Computed values

LaRuPO (space group P4/nmm) by DFT-r2SCAN → unscreened plasma energy of the conduction electrons 2.68 eV, unscreened plasma energy (minimum over polarisation directions) 0.59 eV, first (lowest) plasmon energy 0.78 eV, interband absorption onset energy 0.77 eV, extent of the optically clear region above the plasmon energy 0.00 eV, solar absorptance αs (opaque) 62 %